Calculated properties

When KAuPaTe4 in P2_1/m, monoclinic is calculated with r2SCAN+rVV10, the volume is 31.2 Å³/atom.